DFT results

BaBiO3 (space group Pm-3m) (started as Pm-3m) was studied in PBEsol, where its theoretical band gap equals 0.0 eV.